When the rubidium yttrium bromide Rb₃YBr₆ [R-3] is calculated with DFT (PBEsol), the formation energy is -2.0 eV/atom.